DFT results

crystal  space group  case  method  work function [eV]
AlTi3N4 (aluminum titanium nitride)  Pm-3m  (2 1 0) surface plane, terminated by AlTiN2 over Ti2N2  r2SCAN  3.37